formula  space group  theory  magnetic moment [μB/atom]
Bi3O3SF  Cmc21  r²SCAN+rVV10  0.00
Sc2NiGe  P21/m  PBE  0.00
Ba<sub>6</sub>MgSnO<sub>2</sub>  Fm-3m  r²SCAN+rVV10  0.20
SbAsF8  P1  r²SCAN+D4  0.00
Sc2InCl2F5  P4/mmm  r²SCAN+rVV10  0.00
Li<sub>2</sub>BaGeS<sub>4</sub>  I-42m  PBEsol  0.00
Mn2GeRuO6  R3  r²SCAN  0.80
BaCr<sub>2</sub>O<sub>4</sub>  Fd-3m  PBE  0.86
Co<sub>3</sub>Ga<sub>3</sub>Ge  R3m  r²SCAN  0.00
Ca<sub>2</sub>AsI  R-3m  HSEsol  0.00
Y<sub>2</sub>Cu<sub>17</sub>  R-3m  r²SCAN  0.00
BaZn<sub>4</sub>  I4/mmm  r²SCAN  0.00
Zr<sub>5</sub>FePt<sub>3</sub>  P6<sub>3</sub>/mcm  r²SCAN  0.00
CaCoAs  Pnma  r²SCAN  0.66
CaMgTe<sub>2</sub>  P4/nmm  r²SCAN+rVV10  0.00
magnesium hydroxychloride  P6<sub>3</sub>mc  r²SCAN+D3  0.00